DFT results

With r2SCAN+rVV10, we obtain for the reaction Ge-H* + MoOCl4 → Ge-MoOCl3* + HCl on Si0.5Ge0.5(100) with Si-OH and Ge-H on every dimer, zigzagging between the two sides of the row (in-plane cell area 1.22 nm²) (remark: one random arrangement of the alloy) a d_TS(H–Cl) of the bond formed in the reaction of 1.67 Å, a d_TS(Mo–Ge) of the bond formed in the reaction of 2.82 Å, a d_TS(Ge–H) of the bond cleaved in the reaction of 1.77 Å and a lower bound on the imaginary frequency along the reaction coordinate at the transition state of 353 1/cm. Calculations on the reaction Ru(acac)3 → Ru(acac)2* + acac* (Ru(acac)3 = tris(acetylacetonato)ruthenium) on clean Ru(0001) (at a gas pressure of 10 Pa, in a 1.57 nm² simulation cell) with transition-state theory on r2SCAN+rVV10 (remark: this method missed its lab check on sticking probabilities; a higher saddle may lie on the way; crowded by its periodic images; the adsorbed molecule has a nearly broken bond) yield a log10(A / s⁻¹) for the reaction from the adsorbed state at 250 °C of 11.9 and a log10 k_fwd (k_fwd in s⁻¹, adsorbed reactant) at 250 °C of 3.9. With r2SCAN+rVV10, we obtain for an inhibitor layer of iodoethane (bound by EtI → C2H5* + I*) on bare TiN(100) slab (1.78 nm² periodic slab, molecular surface concentration 0.6 nm⁻²) (remark: its electronic state is in doubt) a fractional coverage based on van der Waals radii of 0.18, a maximum opening diameter of 9.9 Å and an average height of each molecule's highest atom above the surface of 3.9 Å. Calculations on bis(acetylacetonato)dicarbonylruthenium adsorbed on a full inhibitor layer of butanethiol (bound by BuSH → C4H9S* + ½ H2; 6.1 per nm²) on clean Cu(111) (at a gas pressure of 10 Pa, in a 1.48 nm² simulation cell) with transition-state theory on rev-vdW-DF2//r2SCAN+rVV10 (remark: not checked against measurements; with estimated vibrations) yield a log10(equilibrium coverage) of the molecularly adsorbed species at 250 °C, as a fraction of sites and with reactions neglected of -12.2. With r2SCAN+rVV10, we obtain for the reaction [C6H5N]H* + Al(iBu)3 → [C6H5N]Al(iBu)2* + isobutane (Al(iBu)3 = triisobutylaluminium) at a full inhibitor layer of aniline (bound by aniline → C6H6N* + ½ H2; 2.7 per nm²) on bare W(110) (1.48 nm² cell) a Bader charge of the reacting N atom at the transition state of -1.47 e, a Bader charge of the reacting H atom at the transition state of 0.29 e, a Bader charge of the reacting Al atom at the transition state of 2.38 e and a Bader charge of the reacting C atom at the transition state of -0.52 e. With transition-state theory on r2SCAN+rVV10, we obtain for the reaction C10H23Si* + H2O → C10H24OSi + H* at a full inhibitor layer of (dimethylamino)dimethyl(octyl)silane (bound by SiMe2(nOct)(NMe2) + H* → SiC10H23* + C2H7N; 2.8 per nm²) on OH-terminated amorphous SiO2 (4.1 OH nm⁻²) (at a gas pressure of 10 Pa, in a 1.45 nm² simulation cell) (remark: this method missed its lab check on layers' densities and losses; one patch of a glass that a learned potential made; the reference surface relaxed to a lower form; the slab has a lower form) a log10 of net reaction events per site per second at 150 °C, disregarding competing reactions of -9.9, a log10 of net reaction events per site per second at 250 °C, disregarding competing reactions of -8.1, a log10 of net reaction events per site per second at 350 °C, disregarding competing reactions of -6.9 and a log10 of net reaction events per site per second at 450 °C, disregarding competing reactions of -6.0. Calculations on the reaction O-H* + ZnEt2 → O-ZnEt* + C2H6 (ZnEt2 = diethylzinc) at a full inhibitor layer of aniline (bound by aniline + OH* → C6H6N* + H2O; 4.2 per nm²) on OH-terminated amorphous HfO2 (6.7 OH nm⁻²) (at a gas pressure of 10 Pa, in a 1.19 nm² simulation cell) with transition-state theory on optB88-vdW//r2SCAN+rVV10 (remark: not checked against measurements; one patch of a glass that a learned potential made; with estimated vibrations) yield an E_a(from adsorbed state, 250 °C) in the Arrhenius rate law of 1.28 eV, a log10 k_fwd (k_fwd in s⁻¹, adsorbed reactant) at 250 °C of -1.3, a log10 k_r (reverse reaction, k_r in s⁻¹) at 250 °C of -5.6 and a log10 of the probability of reaction per gas-surface collision at 250 °C of -12.7. Calculations on H2 adsorbed on amorphous Al2O3 with 7.2 OH per nm², carrying the product of O-H* + MoO2Br2 → O-MoO2Br* + HBr (1.11 nm² cell) with transition-state theory on ωB97M-V//r2SCAN+rVV10 (remark: not checked against measurements; one patch of a glass that a learned potential made; the slab has a lower form) yield an Arrhenius E_a for molecular desorption at 250 °C of 0.04 eV, a log10 of the molecular desorption rate constant in s⁻¹ at 150 °C of 12.7, a log10 of the molecular desorption rate constant in s⁻¹ at 250 °C of 12.8, a log10 of the molecular desorption rate constant in s⁻¹ at 350 °C of 12.9 and a log10 of the molecular desorption rate constant in s⁻¹ at 450 °C of 12.9.